Simulation summary

Formula, Space group, Case, Theory, Remark, Result
orthorhombic SnSi₃, "Pmmn, No. 59", -, DFT-r2SCAN, -, unit-cell parameter a 4.035 Å; unit-cell edge length b 8.086 Å; lattice parameter c 5.741 Å
orthorhombic HfTiNb₆, "Cmmm, No. 65", "substitutional W on the Nb site (WNb) (next to 2 Hf, 10 Nb and 2 Ti), 1 out of 24", DFT-HSE06, doubtful: it includes the strain energy of another functional's geometry, substitution energy -0.1 eV
orthorhombic B₂NP(100) surface, "Pmn2₁, No. 31", d_slab = 12.9 Å, DFT-r2SCAN, -, E_vac − E_CBM 3.8 eV
rhombohedral SrAg₂Zn(11-20) surface, "R3m, No. 160", d_slab = 4.5 Å, rev-vdW-DF2, doubtful: it includes the strain energy of another functional's geometry, surface energy per unit area 0.7 J/m2
cubic WNi₃, "Pm-3n, No. 223", -, AM05, -, "near-Fermi-level density of states (DOS, window half-width ≈ 0.4 eV) 0.435 states/eV per atom"
orthorhombic BaNi₂Si, "Pmmn, No. 59", -, TM, doubtful: it includes the strain energy of another functional's geometry, formation energy per atom -0.4 eV/atom
tetragonal Mg₇Sn(100) surface, "I4/mmm, No. 139", d_slab = 8.9 Å, BEEF-vdW, doubtful: it includes the strain energy of another functional's geometry, surface energy per unit area 0.7 J/m2
RuIn2BiO8, Cmmm, "neutral Ru-on-In antisite, 24-atom cell", r²SCAN+D3(BJ), -, "near-Fermi-level density of states (DOS, window half-width ≈ 0.4 eV) 0.194 states/eV per atom; spin polarization around the Fermi energy -21.33 %"
tetragonal CaMgAgAu₄, "I-4m2, No. 119", -, r²SCAN+D3(BJ)-ATM+SOC, -, "near-Fermi-level density of states (DOS, window half-width ≈ 0.4 eV) 0.305 states/eV per atom; ΔE_mix vs. I-4m2 CaMgAg₅ and I-4m2 CaMgAu₅ -47.26 meV/atom"
orthorhombic Zr₄ZnInC₂, "Amm2, No. 38", -, SevenNet-l3i5 (machine-learned potential), -, V/N 18 Å^3/atom
tetragonal ScRu₂Ge₂, "I4/mmm, No. 139", "neutral vacancy on the Ru sublattice (VRu), vs. pure elements, 25 atoms/cell", PET-OMat-S (machine-learned potential), -, E_f 0.7 eV
ZrVTe4, -, sheet, DFT-HSE06, -, E_vac − EF 5.4 eV
CaNiGe, P4/nmm, "(100) surface, 6.2 Å film", DFT (LDA), -, theoretical band gap Eg 0.0 eV
orthorhombic BaCu₃O₄, "Cmmm, No. 65", "substitutional vanadium on the Cu site (site 1 of 2), 1 out of 12", DFT-r2SCAN, doubtful, substitution energy -2.3 eV
PtPdTe₃Se, -, "neutral vacancy on the Se sublattice (VSe) in a sheet, calculated in a cell of 24 atoms", DFT-r2SCAN, -, "near-Fermi-level density of states (DOS, window half-width ≈ 0.4 eV) 0.381 states/eV per atom"
CrRu2, C2/m, "(100) surface, 4.6 Å film", DFT-HSE06, -, E_vac − EF 4.3 eV